Simulation summary

amorphous InGaZnO4, In atom (bonded to 6 O; 3.32 Å from the defect) at interstitial H (charge +1; as a hydroxyl; nearest metals In at 2.3 Å, Ga at 2.4 Å, In at 2.5 Å, Ga at 2.6 Å and Ga at 2.9 Å) by LAK on r2SCAN geometries (remark: such values missed their lab check, which had only other elements; a learned potential made the glass) → quadrupole coupling C_Q of ¹¹⁵In 132 MHz